Simulation summary

With r2SCAN, we obtain for LaHSe in P63/mmc, no. 194 a Vzz(La) of 8.09 ×10²¹ V/m², an asymmetry parameter of the electric field gradient at La of 0.00, an absolute value of the nuclear quadrupole coupling constant of lanthanum of 40.3 MHz, a position of the highest-frequency peak in the lanthanum NQR spectrum of 8.64 MHz, a Vzz(H) of -0.37 ×10²¹ V/m² and an asymmetry parameter of the electric field gradient at H of 0.00.
With r2SCAN, we obtain for Ba8PtAg2In in P2/m a mean Ba Bader volume of 46.4 Å³, a mean Pt Bader volume of 49.9 Å³, a mean Ag Bader volume of 59.5 Å³ and a mean In Bader volume of 81.2 Å³.
With r2SCAN+U, we obtain for MgCr3(SO4)6 in R3 an electron mass m* in the basal (ab) plane of 18 m0 and an electron effective mass along c of 9.9 m0.
With r2SCAN, we obtain for Rb3Tb2DyO6 in C2/m, no. 12 (remark: 4f levels left out) a convex hull distance ΔE_hull of 0.0 meV/atom and a D_calc of 6.69 g cm⁻³.